Simulation summary

PBEsol run on B20 BeAu finished: DOS within ~0.2 eV of EF = 0.257 states/eV per atom